Simulation summary

crystal & symmetry & method & result & experiment \\
\hline
Th$_{3}$MnSb$_{4}$N$_{2}$ & P4/nmm & r2SCAN & energy above the lowest-energy combination of other phases 7 meV atom⁻¹ & - \\
LiNi$_{2}$CrO$_{4}$ & P$\bar{1}$ & r2SCAN+U & largest local moment 2.53 μB & - \\
In(OH)3 & Cc & r2SCAN & V/N 8.7 Å3/atom & - \\
CrReB & Cmc2$_{1}$ & r2SCAN & calculated E$_{g}$ 0.00 eV & - \\
Hf$_{3}$GeO$_{8}$ & I$\bar{4}$2m & r2SCAN & density ρ 9.42 g/cm3; energy of cohesion 7.11 eV per atom & - \\
La$_{2}$IrAs$_{2}$ & P6$_{3}$/mmc & r2SCAN & modulus of elasticity in shear 34 GPa; modulus of elasticity in tension 91 GPa & - \\
Si$_{2}$(CN$_{2}$)N$_{2}$ & Aea2 & PBE & V/N 13.6 Å3/atom & - \\
FeF3 & P6/mmm & r2SCAN+U fit to orders & θ$_{CW}$ (fit to energies of magnetic configurations) -617 K & Curie-Weiss temperature -600 K (hexagonal tungsten bronze, approximate) \\
Cs$_{2}$Mn$_{3}$Te$_{4}$ & Ibam & r2SCAN+rVV10 & calculated E$_{g}$ 2.01 eV & - \\
AgMo$_{2}$F$_{14}$ & P$\bar{1}$ & r2SCAN+U & calculated E$_{g}$ 1.27 eV & - \\
MgIn$_{3}$ & P6$_{3}$/mmc & PBE & net magnetic moment μ 0.00 μ_B/atom & - \\
ZrCoSi & Pnma & r2SCAN & V/N 14.8 Å3/atom & - \\
CaNH & Cmcm & PBE & V/N 13.2 Å3/atom & - \\
Zr5SiSb3 & P63/mcm & r2SCAN+rVV10 & net magnetic moment μ 0.00 μ_B/atom & - \\
Na$_{2}$AuAs & Cmcm & HSE06 & calculated E$_{g}$ 0.81 eV & - \\
Hf2Ti2Ag3 & I4/mmm & r2SCAN & V/N 18.6 Å3/atom & - \\